Relaxed structures from a DFT study of V on Si's site at the Si core of the Lomer edge dislocation in SiC (F-43m)

They can include metastable forms and reference structures, such as a clean host or a free molecule. Learned potentials proposed many of the starting structures, and made any amorphous part.

The defect in the dipole's cell (C280Si279V, charge +1), relaxed in r2SCAN:
560
Lattice="15.3561 -15.482 -1.5404 15.3562 15.482 1.5401 0 0 12.3218" pbc="T T T"
Si 15.308 -13.823 0.001
C 13.915 -12.653 0
C 16.969 -12.727 0
Si 15.747 -9.398 0
Si 18.832 -9.443 0.001
Si 12.737 -9.319 0
Si 9.729 -9.208 0
C 20.434 -8.355 -0.001
C 14.277 -8.266 0
C 17.317 -8.309 -0.002
C 8.187 -8.194 0.001
C 11.27 -8.206 0
Si 6.648 -5.165 0.001
Si 9.725 -5.161 0.001
Si 12.734 -5.071 0
Si 15.733 -4.99 0
Si 18.821 -4.948 0
Si 21.965 -4.878 0
Si 25.118 -4.88 0
C 8.184 -4.174 0.001
C 5.175 -4.062 0.002
C 11.194 -4.056 0
C 14.164 -3.907 0
C 17.215 -3.861 0
C 20.339 -3.791 0
C 26.745 -3.793 0
C 23.542 -3.694 0
Si 7.035 -1.043 -0.017
Si 9.342 -1.032 -0.003
Si 4.131 -0.712 0.002
Si 12.205 -0.678 0
Si 1.104 -0.596 0.002
Si 15.255 -0.584 0
Si 18.358 -0.516 0
Si 28.722 -0.52 0
Si 21.551 -0.365 0
Si 25.532 -0.366 0
C 15.065 -14.908 1.54
Si 14.071 -11.564 1.541
Si 17.121 -11.632 1.541
C 18.76 -10.563 1.54
C 15.664 -10.491 1.54
C 12.677 -10.374 1.541
Si 8.187 -7.184 1.541
Si 11.271 -7.186 1.541
Si 14.287 -7.196 1.54
Si 17.326 -7.194 1.54
Si 20.435 -7.202 1.541
Si 23.543 -7.205 1.541
C 6.64 -6.175 1.541
C 9.733 -6.174 1.541
C 12.777 -6.117 1.54
C 15.788 -6.084 1.54
C 18.867 -6.076 1.54
C 21.988 -6.036 1.54
Si 8.186 -3.168 1.536
Si 5.246 -3.02 1.54
Si 11.124 -3.014 1.539
Si 14.043 -2.823 1.54
Si 17.098 -2.76 1.54
Si 20.257 -2.666 1.54
Si 26.826 -2.669 1.541
Si 23.541 -2.537 1.54
C 6.764 -2.035 1.535
C 9.601 -2.041 1.536
C 3.918 -1.769 1.545
C 12.446 -1.758 1.54
C 15.466 -1.671 1.54
C 18.56 -1.613 1.54
C 28.523 -1.614 1.541
C 21.772 -1.481 1.54
C 25.313 -1.482 1.541
Si 10.154 1.434 1.542
Si 3.04 1.593 1.543
Si 13.334 1.597 1.541
Si 16.421 1.661 1.541
Si 19.44 1.757 1.541
Si 27.646 1.757 1.541
Si 22.255 2.085 1.54
Si 24.832 2.085 1.54
C 8.182 2.414 1.539
C 4.781 2.654 1.541
C 11.599 2.658 1.541
C 14.765 2.758 1.541
C 17.817 2.83 1.541
C 20.701 3.048 1.54
C 26.386 3.048 1.54
C 23.544 3.322 1.54
Si 6.626 5.952 1.543
Si 9.758 5.953 1.545
Si 12.906 6.041 1.542
Si 15.985 6.084 1.541
Si 18.994 6.162 1.541
Si 22.003 6.274 1.541
C 8.189 7.112 1.541
C 11.301 7.131 1.542
C 14.418 7.177 1.541
C 17.455 7.217 1.541
C 20.461 7.275 1.541
Si 18.992 10.404 1.542
Si 12.906 10.531 1.541
Si 15.992 10.486 1.542
C 14.511 11.618 1.541
C 17.56 11.569 1.542
Si 6.25 1.465 1.553
Si 15.31 -13.822 3.081
C 13.915 -12.653 3.081
C 16.969 -12.726 3.081
Si 15.746 -9.397 3.081
Si 18.827 -9.44 3.081
Si 12.736 -9.319 3.081
Si 9.728 -9.208 3.081
C 20.431 -8.353 3.081
C 14.276 -8.265 3.081
C 17.314 -8.306 3.081
C 8.187 -8.194 3.081
C 11.269 -8.205 3.081
Si 6.649 -5.161 3.08
Si 9.724 -5.157 3.079
Si 12.734 -5.071 3.08
Si 15.733 -4.991 3.081
Si 18.821 -4.949 3.081
Si 21.965 -4.878 3.081
Si 25.119 -4.879 3.081
C 8.184 -4.167 3.078
C 5.178 -4.056 3.081
C 11.195 -4.055 3.079
C 14.165 -3.907 3.08
C 17.216 -3.862 3.081
C 20.339 -3.792 3.081
C 26.746 -3.792 3.081
C 23.542 -3.693 3.081
Si 7.043 -1.035 3.082
Si 9.341 -1.037 3.081
Si 4.172 -0.68 3.08
Si 12.204 -0.679 3.081
Si 1.118 -0.587 3.081
Si 15.254 -0.584 3.081
Si 18.357 -0.516 3.081
Si 28.727 -0.518 3.081
Si 21.551 -0.365 3.081
Si 25.534 -0.366 3.081
C 5.901 0.381 3.075
C 10.481 0.378 3.081
C 2.798 0.513 3.081
C 13.579 0.515 3.081
C 16.666 0.575 3.081
C 19.762 0.672 3.081
C 27.325 0.672 3.081
C 22.725 1.068 3.081
C 24.361 1.068 3.081
Si 8.188 3.586 3.084
Si 4.908 3.768 3.087
Si 11.471 3.763 3.082
Si 14.611 3.85 3.081
Si 17.659 3.917 3.081
Si 20.61 4.099 3.081
Si 26.477 4.1 3.081
Si 23.544 4.287 3.081
C 6.596 4.785 3.081
C 9.778 4.783 3.081
C 12.972 4.922 3.081
C 16.068 4.992 3.081
C 19.055 5.108 3.081
C 22.014 5.27 3.081
C 25.074 5.27 3.081
Si 11.296 8.28 3.082
Si 14.404 8.287 3.082
Si 17.443 8.284 3.082
Si 20.459 8.293 3.081
C 9.742 9.446 3.081
C 12.863 9.406 3.082
C 15.941 9.397 3.082
C 18.953 9.363 3.082
Si 17.677 12.649 3.084
Si 14.626 12.718 3.082
C 16.26 13.806 3.082
C 15.065 -14.908 4.621
Si 14.071 -11.565 4.621
Si 17.121 -11.632 4.62
C 18.76 -10.563 4.621
C 15.664 -10.491 4.621
C 12.677 -10.374 4.621
Si 8.187 -7.183 4.621
Si 11.27 -7.184 4.621
Si 14.286 -7.196 4.621
Si 17.326 -7.194 4.621
Si 20.435 -7.202 4.621
Si 23.543 -7.204 4.62
C 6.641 -6.173 4.621
C 9.731 -6.17 4.621
C 12.776 -6.116 4.621
C 15.788 -6.084 4.622
C 18.867 -6.076 4.621
C 21.988 -6.036 4.621
Si 8.187 -3.169 4.621
Si 5.25 -3.016 4.621
Si 11.126 -3.015 4.621
Si 14.044 -2.823 4.621
Si 17.098 -2.76 4.621
Si 20.257 -2.666 4.621
Si 26.827 -2.668 4.621
Si 23.542 -2.537 4.621
C 6.769 -2.042 4.621
C 9.604 -2.045 4.621
C 3.93 -1.758 4.621
C 12.447 -1.759 4.621
C 15.466 -1.671 4.621
C 18.56 -1.613 4.621
C 28.526 -1.613 4.621
C 21.772 -1.481 4.621
C 25.314 -1.481 4.621
Si 6.244 1.448 4.621
Si 10.149 1.436 4.621
Si 3.045 1.597 4.621
Si 13.332 1.597 4.621
Si 16.421 1.661 4.621
Si 19.44 1.757 4.621
Si 27.646 1.757 4.621
Si 22.255 2.085 4.621
Si 24.832 2.085 4.621
C 8.183 2.412 4.621
C 4.782 2.655 4.621
C 11.597 2.657 4.621
C 14.764 2.757 4.621
C 17.817 2.829 4.621
C 20.701 3.048 4.621
C 26.386 3.048 4.621
C 23.544 3.322 4.621
Si 9.753 5.948 4.621
Si 6.622 5.952 4.621
Si 12.904 6.039 4.621
Si 15.984 6.084 4.621
Si 18.994 6.161 4.621
Si 22.003 6.274 4.621
C 8.187 7.111 4.621
C 11.298 7.128 4.621
C 14.417 7.176 4.621
C 17.455 7.217 4.621
C 20.461 7.275 4.621
Si 18.995 10.408 4.621
Si 12.907 10.532 4.621
Si 15.995 10.489 4.622
C 14.513 11.619 4.622
C 17.564 11.572 4.623
Si 15.308 -13.823 6.16
C 13.915 -12.653 6.161
C 16.969 -12.727 6.162
Si 15.747 -9.398 6.161
Si 18.832 -9.443 6.16
Si 12.736 -9.319 6.161
Si 9.729 -9.208 6.161
C 20.434 -8.355 6.162
C 14.277 -8.265 6.161
C 17.316 -8.309 6.163
C 8.188 -8.194 6.161
C 11.269 -8.206 6.161
Si 6.649 -5.161 6.162
Si 9.724 -5.157 6.163
Si 12.734 -5.071 6.162
Si 15.733 -4.99 6.162
Si 18.821 -4.948 6.161
Si 21.966 -4.878 6.161
Si 25.119 -4.879 6.161
C 8.183 -4.167 6.164
C 5.178 -4.056 6.161
C 11.195 -4.055 6.163
C 14.165 -3.907 6.161
C 17.216 -3.861 6.161
C 20.339 -3.791 6.161
C 26.746 -3.792 6.161
C 23.542 -3.693 6.161
Si 7.043 -1.035 6.16
Si 9.341 -1.037 6.161
Si 4.172 -0.68 6.162
Si 12.204 -0.678 6.161
Si 1.118 -0.587 6.161
Si 15.254 -0.584 6.161
Si 18.357 -0.516 6.161
Si 28.727 -0.518 6.161
Si 21.551 -0.365 6.161
Si 25.534 -0.366 6.161
C 5.901 0.381 6.167
C 10.481 0.378 6.161
C 2.798 0.513 6.162
C 13.579 0.515 6.161
C 16.666 0.575 6.161
C 19.762 0.672 6.161
C 27.325 0.672 6.161
C 22.725 1.068 6.161
C 24.361 1.068 6.161
Si 8.188 3.585 6.158
Si 4.908 3.768 6.155
Si 11.471 3.763 6.16
Si 14.61 3.85 6.161
Si 17.659 3.917 6.161
Si 20.61 4.099 6.161
Si 26.477 4.099 6.161
Si 23.544 4.287 6.161
C 6.596 4.785 6.161
C 9.778 4.783 6.161
C 12.972 4.921 6.161
C 16.068 4.992 6.161
C 19.055 5.108 6.161
C 22.014 5.269 6.161
C 25.074 5.269 6.161
Si 11.296 8.28 6.16
Si 14.405 8.287 6.161
Si 17.444 8.284 6.161
Si 20.46 8.295 6.161
C 9.742 9.446 6.161
C 12.863 9.406 6.161
C 15.942 9.397 6.161
C 18.954 9.364 6.161
Si 14.63 12.72 6.161
Si 17.686 12.657 6.161
C 16.265 13.809 6.161
C 15.06 -14.909 7.701
Si 14.072 -11.565 7.701
Si 17.122 -11.636 7.701
C 18.769 -10.572 7.707
C 15.667 -10.492 7.702
C 12.678 -10.374 7.701
Si 8.188 -7.184 7.701
Si 11.272 -7.186 7.701
Si 14.287 -7.196 7.702
Si 17.327 -7.194 7.702
Si 20.436 -7.201 7.701
Si 23.544 -7.205 7.701
C 6.64 -6.175 7.701
C 9.733 -6.174 7.701
C 12.777 -6.117 7.702
C 15.789 -6.084 7.702
C 18.868 -6.076 7.702
C 21.989 -6.036 7.701
Si 8.186 -3.168 7.706
Si 5.246 -3.02 7.702
Si 11.124 -3.014 7.703
Si 14.043 -2.823 7.701
Si 17.098 -2.759 7.701
Si 20.257 -2.666 7.701
Si 26.826 -2.669 7.701
Si 23.541 -2.537 7.701
C 6.764 -2.035 7.707
C 9.601 -2.041 7.706
C 3.918 -1.769 7.697
C 12.446 -1.758 7.702
C 15.466 -1.671 7.701
C 18.56 -1.613 7.701
C 28.523 -1.615 7.701
C 21.772 -1.481 7.701
C 25.313 -1.482 7.701
Si 10.154 1.434 7.7
Si 6.25 1.465 7.689
Si 3.04 1.593 7.699
Si 13.334 1.597 7.701
Si 16.421 1.661 7.701
Si 19.44 1.757 7.701
Si 27.646 1.757 7.701
Si 22.255 2.085 7.701
Si 24.832 2.085 7.701
C 8.182 2.414 7.703
C 4.781 2.654 7.701
C 11.598 2.658 7.701
C 14.765 2.757 7.701
C 17.817 2.829 7.701
C 20.701 3.048 7.701
C 26.386 3.048 7.701
C 23.544 3.322 7.701
Si 6.626 5.952 7.699
Si 9.758 5.953 7.697
Si 12.906 6.041 7.7
Si 15.985 6.084 7.701
Si 18.995 6.162 7.701
Si 22.003 6.274 7.701
C 8.189 7.112 7.701
C 11.301 7.131 7.7
C 14.418 7.177 7.701
C 17.456 7.217 7.701
C 20.462 7.275 7.701
Si 18.995 10.408 7.701
Si 12.907 10.531 7.701
Si 15.995 10.488 7.7
C 14.513 11.619 7.701
C 17.564 11.572 7.699
Si 15.302 -13.827 9.242
C 13.913 -12.653 9.242
C 16.965 -12.731 9.242
Si 15.748 -9.398 9.242
Si 18.833 -9.442 9.241
Si 12.737 -9.319 9.241
Si 9.729 -9.208 9.241
C 20.435 -8.354 9.242
C 14.278 -8.266 9.242
C 17.317 -8.309 9.242
C 8.188 -8.194 9.241
C 11.27 -8.206 9.241
Si 6.648 -5.165 9.241
Si 9.725 -5.161 9.241
Si 12.735 -5.071 9.242
Si 15.733 -4.99 9.242
Si 18.821 -4.948 9.242
Si 21.966 -4.878 9.241
Si 25.119 -4.879 9.241
C 8.184 -4.174 9.241
C 5.175 -4.062 9.24
C 11.194 -4.056 9.242
C 14.164 -3.907 9.242
C 17.216 -3.861 9.242
C 20.339 -3.791 9.241
C 26.745 -3.793 9.241
C 23.542 -3.694 9.241
Si 9.342 -1.032 9.245
Si 4.131 -0.712 9.24
Si 12.205 -0.678 9.242
Si 1.104 -0.596 9.24
Si 15.255 -0.584 9.241
Si 18.358 -0.516 9.242
Si 28.722 -0.52 9.241
Si 21.551 -0.365 9.242
Si 25.532 -0.366 9.241
C 5.836 0.366 9.248
C 10.479 0.384 9.245
C 2.784 0.505 9.239
C 13.58 0.516 9.242
C 16.667 0.575 9.242
C 19.763 0.672 9.242
C 27.323 0.672 9.241
C 22.725 1.068 9.242
C 24.361 1.068 9.242
Si 8.213 3.594 9.238
Si 4.927 3.766 9.223
Si 11.48 3.765 9.24
Si 14.614 3.851 9.241
Si 17.66 3.917 9.242
Si 20.61 4.099 9.241
Si 26.478 4.1 9.241
Si 23.544 4.287 9.241
C 6.606 4.782 9.243
C 9.791 4.793 9.237
C 12.977 4.924 9.241
C 16.07 4.993 9.241
C 19.055 5.108 9.241
C 22.014 5.27 9.241
C 25.074 5.27 9.241
Si 11.296 8.279 9.241
Si 14.405 8.287 9.241
Si 17.443 8.284 9.241
Si 20.459 8.293 9.241
C 9.742 9.446 9.241
C 12.863 9.406 9.241
C 15.942 9.397 9.24
C 18.953 9.363 9.24
Si 17.677 12.649 9.239
Si 14.626 12.718 9.241
C 16.26 13.806 9.24
Si 7.035 -1.043 9.259
C 15.06 -14.909 10.782
Si 14.072 -11.565 10.782
Si 17.122 -11.637 10.782
C 18.769 -10.572 10.776
C 15.667 -10.492 10.781
C 12.678 -10.374 10.782
Si 8.187 -7.184 10.782
Si 11.272 -7.186 10.782
Si 14.287 -7.196 10.782
Si 17.327 -7.194 10.781
Si 20.436 -7.201 10.782
Si 23.544 -7.205 10.782
C 6.64 -6.176 10.782
C 9.733 -6.174 10.782
C 12.777 -6.118 10.782
C 15.789 -6.084 10.781
C 18.868 -6.076 10.782
C 21.988 -6.036 10.782
Si 8.187 -3.179 10.782
Si 5.24 -3.032 10.782
Si 11.123 -3.015 10.782
Si 14.043 -2.823 10.782
Si 17.098 -2.76 10.782
Si 20.257 -2.666 10.782
Si 26.825 -2.669 10.782
Si 23.541 -2.537 10.782
C 6.759 -2.057 10.782
C 9.597 -2.044 10.782
C 3.912 -1.776 10.782
C 12.444 -1.758 10.782
C 15.465 -1.671 10.782
C 18.56 -1.613 10.782
C 28.522 -1.615 10.782
C 21.772 -1.481 10.782
C 25.312 -1.482 10.782
V 6.316 1.438 10.782
Si 10.171 1.454 10.782
Si 3.014 1.566 10.782
Si 13.34 1.599 10.782
Si 16.423 1.661 10.782
Si 19.441 1.757 10.782
Si 27.644 1.756 10.782
Si 22.255 2.085 10.782
Si 24.831 2.085 10.782
C 8.275 2.437 10.782
C 4.775 2.617 10.782
C 11.616 2.662 10.782
C 14.77 2.758 10.782
C 17.819 2.83 10.782
C 20.702 3.048 10.782
C 26.385 3.048 10.782
C 23.544 3.322 10.782
Si 6.627 5.953 10.782
Si 9.759 5.953 10.782
Si 12.907 6.041 10.782
Si 15.986 6.084 10.782
Si 18.995 6.162 10.782
Si 22.003 6.274 10.782
C 8.19 7.111 10.782
C 11.302 7.13 10.782
C 14.419 7.177 10.782
C 17.455 7.217 10.781
C 20.461 7.275 10.782
Si 18.992 10.404 10.78
Si 12.906 10.531 10.782
Si 15.992 10.486 10.781
C 14.511 11.618 10.781
C 17.56 11.568 10.78
C 5.836 0.366 12.316
C 10.479 0.384 12.319
C 2.784 0.505 12.325
C 13.58 0.516 12.322
C 16.667 0.575 12.322
C 19.763 0.672 12.322
C 27.323 0.672 12.322
C 22.725 1.068 12.322
C 24.361 1.068 12.322
Si 8.213 3.594 12.326
Si 4.927 3.766 12.341
Si 11.48 3.766 12.324
Si 14.614 3.851 12.322
Si 17.66 3.917 12.322
Si 20.61 4.099 12.322
Si 26.478 4.099 12.322
Si 23.544 4.287 12.322
C 6.606 4.782 12.32
C 9.791 4.793 12.327
C 12.977 4.924 12.323
C 16.07 4.993 12.322
C 19.055 5.108 12.322
C 22.014 5.27 12.322
C 25.074 5.27 12.322
Si 11.296 8.279 12.323
Si 14.404 8.287 12.322
Si 17.443 8.283 12.322
Si 20.458 8.293 12.322
C 9.742 9.446 12.322
C 12.862 9.405 12.322
C 15.941 9.397 12.322
C 18.952 9.363 12.322
Si 17.671 12.643 12.322
Si 14.623 12.716 12.322
C 16.257 13.804 12.322
